Computed values

## slab model of the monoclinic HfO₂ (100) surface (P21/c, free-standing, 7 cation layers), pristine surface
r2SCAN+rVV10 results
remark: not checked against measurements
surface formation energy (mean of both faces): 2.43 J/m2
E_rel (reference: bulk monoclinic P21/c): 589.1 meV per cation
magnitude of the vacuum potential step across the slab: 0.23 eV

## freestanding Hf₀.₅Zr₀.₅O₂ membrane with (110) faces and 3 cation layers, derived from the polar oIII polymorph (Pca2_1), polar axis along c, alternating Hf and Zr planes, clean surfaces
r2SCAN on r2SCAN+rVV10 geometries results
remark: not checked against measurements; it may have no barrier to the lower form; only metastable
surface formation energy (mean of both faces): 1.94 J/m2
E_rel (reference: bulk monoclinic P21/c): 1538.0 meV per cation
magnitude of the vacuum potential step across the slab: 0.04 eV

## a free-standing (001) film of 6 cation layers cut from monoclinic (P21/c) ZrO2, with 2 × (O added as a peroxide) on each face per 27 Å² cell
HSE06 on r2SCAN+rVV10 geometries results
remark: not checked against measurements
surface formation energy (mean of both faces, relative to the crystal and free O2 at 0 K): 1.98 J/m2
excess energy over the bulk monoclinic (P21/c) polymorph and free O₂ molecules at 0 K: 552.1 meV per cation
adsorption energy per O atom as peroxide, relative to the bare film and O₂ (negative if favorable): 0.420 eV
magnitude of the vacuum potential step across the slab: 0.00 eV
ΔIP vs. bare film (bulk VBM reference, mean of both surfaces): 1.31 eV